Simulation summary

According to PET-OMAD-S (machine-learned potential), orthorhombic Cu₃Pd₃Au₆In₄ (Fmmm, no. 69) (remark: doubtful: the cell and its end members may not have kept one structure) has a mixing enthalpy with respect to Pmmm Pd₃Au₃In₂ and Pmmm Cu₃Au₃In₂ of -5.415 meV per atom.